formula & symmetry & system & method & remark & result \\
\hline
tetragonal AGGS & I-4 & Ga-site Fe & r²SCAN with HSE06 band edges & further charges may be stable & charge-state transition level (0/−1) referenced to the VBM 1.72 eV; charge-state transition level (0/−1) under the CBM 1.35 eV \\
rhombohedral K3(CO3)F & R-3c & H in an interstitial position & DD-RSH-CAM & - & charge-state transition level (+1/−1) referenced to the VBM 5.78 eV; charge-state transition level (+1/−1) under the CBM 3.46 eV \\
monoclinic C9H7NO4Zn & C2/c & missing C atom, Wyckoff position 8f (0.22, 0.28, 0.77) & DD-RSH-CAM & further charges may be stable & charge-state transition level (+2/0) referenced to the VBM 2.79 eV; charge-state transition level (+2/0) under the CBM 3.60 eV; charge-state transition level (0/−2) referenced to the VBM 6.03 eV; charge-state transition level (0/−2) under the CBM 0.36 eV \\
HfO2 & Pca21 & interstitial Au & r²SCAN with HSE06 band edges & further charges may be stable & charge-state transition level (+4/+3) referenced to the VBM 0.39 eV; charge-state transition level (+4/+3) under the CBM 5.69 eV; charge-state transition level (+3/+1) referenced to the VBM 1.62 eV; charge-state transition level (+3/+1) under the CBM 4.46 eV; charge-state transition level (+1/−1) referenced to the VBM 3.28 eV; charge-state transition level (+1/−1) under the CBM 2.80 eV \\
tetragonal Ba3Hf2O7 & I4/mmm & Hf-site Al & r²SCAN with HSE06 band edges & further charges may be stable & charge-state transition level (0/−1) referenced to the VBM 1.12 eV; charge-state transition level (0/−1) under the CBM 4.06 eV \\
orthorhombic ScAlN2 & Pmc21 & N-site C, Wyck. 2a, frac. coords. 0 0.18 0.56 & r²SCAN with HSE06 band edges & - & charge-state transition level (+1/0) referenced to the VBM 0.94 eV; charge-state transition level (+1/0) under the CBM 3.28 eV; charge-state transition level (0/−1) referenced to the VBM 1.65 eV; charge-state transition level (0/−1) under the CBM 2.57 eV \\
Zn2TeSe & P3m1 & F on Se's site & r²SCAN+rVV10 with HSE06 band edges & - & charge-state transition level (+1/−1) referenced to the VBM 1.16 eV; charge-state transition level (+1/−1) under the CBM 0.34 eV \\
monoclinic bismuth oxide & - & O self-interstitial & HSE & - & charge-state transition level (+2/0) referenced to the VBM 0.76 eV; charge-state transition level (+2/0) under the CBM 2.61 eV; charge-state transition level (0/−2) referenced to the VBM 1.28 eV; charge-state transition level (0/−2) under the CBM 2.09 eV \\